Computed values

Calculations on cubic CdS(100)/tetragonal SnO(001) with r2SCAN+rVV10 with HSE06 band edges yield a valence band offset ΔEv (positive if lower in SnO) of -1.16 eV and a conduction band offset ΔEc (positive if lower in SnO) of 0.71 eV.
With r2SCAN with HSE06 band edges, we obtain for WSi2 on ZnO(10-10) (remark: this method failed its lab check) an n-type SBH of -0.18 eV and a p-type SBH of 2.68 eV.
With r2SCAN, we obtain for the 4H-SiC–a-In0.6Nb0.4O1.9 interface (remark: a learned potential made the glass) an insulator density of 5.500 g/cm3 and an ε_inf (insulator) of 4.166.
With r2SCAN, we obtain for Te in place of Ge or Si at the interface of CoSi2(001) on Si0.5Ge0.5(001) (1.62×10¹⁴ per cm²) (remark: a lone dopant may differ; an idealized interface; this method failed its lab check) a Schottky barrier height for electrons of 0.31 eV and a hole Schottky barrier height of 0.29 eV.